Crystal, Space group, Case, Method, Remark, Result
chalcopyrite-type zinc silicon phosphide, -, "hafnium incorporated on the zinc sublattice (HfZn), 1/8 substitution", BEEF-vdW, -, largest spin moment on one atom 0.695 μB
Sc4Pd2AuIn, R-3m, "(11-20) surface, 9.5 Å film", r2SCAN meta-GGA, -, mean distance to the nearest neighbour 2.753 Å; distance between the film's outermost nuclei 7.575 Å; shortest distance between two atoms 2.622 Å
Co2FeSi (cobalt iron silicide), P4/mmm, "nickel incorporated on the iron sublattice (NiFe), 1/8 substitution", PBEsol+DMFT, -, largest lasting moment of a d shell in the paramagnet 2.391 μB; largest instantaneous moment of a d shell 2.632 μB
VO, P4/nmm, "(001) surface, 13.4 Å film", r2SCAN meta-GGA, doubtful, density of states within about 0.2 eV of the Fermi level 0.377 states/eV per atom; spin polarisation near the Fermi level 22.37 %; largest spin moment on one atom 1.911 μB
Ti3Ni3Ge2Si, P-62m, "neutral silicon-on-germanium antisite (SiGe), 27-atom simulation cell, with respect to the elemental phases", r2SCAN-L, doubtful: it includes the strain energy of another functional's geometry, defect formation energy -0.43 eV
Ta-Co compound TaCo4, I4/m, -, r2SCAN meta-GGA, -, net moment 1.09 μB/atom
Hf-V-Rh compound Hf2V3Rh, R-3m, "neutral vacancy on the vanadium sublattice (v_V), periodic cell with 24 atoms", r2SCAN-L, -, density of states within about 0.4 eV of the Fermi level 1.060 states/eV per atom
Ti2SiMoC4, P3m1, "lead incorporated on the silicon sublattice (PbSi) (site 1 of 2), 1/6 substitution", HSE06 hybrid DFT, -, density of states within about 0.4 eV of the Fermi level 0.246 states/eV per atom